Calculated properties

Sc5Al3N8 (space group P4mm) / DFT (r2SCAN) / formation energy: -1.8 eV/atom
rhombohedral ordered In$_{0.6}$Al$_{0.4}$N (space group R$\bar{3}$m), neutral N-site vacancy ($\mathrm{V_{N}}$) (site 3 of 3), 40-atom supercell / DFT (r2SCAN) / mean outward relaxation of the nearest neighbours around the defect: 0.032 Å / maximum atomic displacement in the host lattice: 0.133 Å
hexagonal intermetallic LaAg$_{3}$Zn$_{2}$ (space group P6$_{3}$/mmc), Zr substituting for La ($\mathrm{Zr_{La}}$), 1-in-6 replacement / optPBE-vdW / N(E) within ~0.4 eV of E$_{F}$: 0.476 states/eV per atom
tetragonal Sn$_{2}$Ca$_{6}$NF (space group I4/mmm) / hybrid DFT (HSE06) / calculated largest gap near E$_{F}$: 0.621 eV / calculated energy separation between the highest filled and lowest empty states: 0.621 eV
orthorhombic Ga$_{6}$InP$_{2}$As$_{5}$ (space group Imm2), neutral Ga-site vacancy ($\mathrm{V_{Ga}}$) (site 5 of 6), relative to the pure elements, supercell of 28 atoms / DFT (LDA) (remark: doubtful: it includes the strain energy of another functional's geometry) / formation energy E$_{f}$: 3.9 eV
trigonal Nb$_{2}$V$_{2}$C$_{3}$Si (space group P3m1), Ta substituting for vanadium ($\mathrm{Ta_{V}}$) (site 3 of 4), doped with 25% tantalum / optB88-vdW / N(E) within ~0.4 eV of E$_{F}$: 0.507 states/eV per atom
ThIrBi (space group F-43m), (110) surface, 9.6 Å film / HISS / calculated lowest direct band-gap energy E$_{dir}$: 0.522 eV
monoclinic SrOsO$_{3}$ (strontium osmium oxide) (space group C2/m) / DFT (LDA) / calculated band-gap energy: 0.0 eV